Computed values

We ran PBEsol on HSE06 geometries on a V$_\text{O}$-Mg$_\text{Ti}$ pair in tetragonal TiSrO$_{3}$ (charge +1, spin 1/2, on the O site with 4 Sr and 2 Ti at a mean 2.49 Å, about C1 symmetry, nucleus: Mg with 5 O at 1.94 to 2.01 Å, part of the defect, 4.21 Å from the atom with the most spin) (remark: this charge is never the stable one; some of the distortion may be the host's own; the isotropic part lacks core polarization) and found that its isotropic part of the ²⁵Mg hyperfine tensor is 0.00 MHz and its anisotropic ²⁵Mg hyperfine coupling constant b (A∥ = a + 2b) is -0.04 MHz.
We ran PBEsol on HSE06 geometries on a Si$_\text{Al}$-Mg$_\text{Al}$ pair in alpha-Al$_{2}$O$_{3}$ (charge +1, spin 1/2, about C1 symmetry, nucleus: Mg with 6 O at 1.93 to 2.33 Å, part of the defect, 2.33 Å from the atom with the most spin) (remark: the isotropic part lacks core polarization) and found that its isotropic part of the ²⁵Mg hyperfine tensor is 1.26 MHz and its anisotropic ²⁵Mg hyperfine coupling constant b (A∥ = a + 2b) is -0.28 MHz.